DFT results

Calculations on Hf2ZrN2 (R-3m) with PBE yield a formation energy from the elements of -1.47 eV atom⁻¹. With revTPSS, we obtain for MgSn3S4 (Pmm2) (at a pressure of 4.5 GPa) (remark: doubtful) a near-Fermi-level density of states (DOS, window half-width ≈ 0.2 eV) of 0.023 states/eV per atom.